First-principles data

1. rhenium cluster containing 5 atoms, supported on tantalum(110), most stable isomer lying flat on the surface: r2SCAN+rVV10 shortest Re-Re distance in the cluster 2.53 Å, d_min to surface Ta 2.44 Å, net Bader charge of the cluster -3.23 e, sum of the Hirshfeld spin moments of the cluster atoms 0.0 μ_B, binding energy of the cluster to the surface, relative to the free cluster in the same frozen geometry (positive if bound) 24.38 eV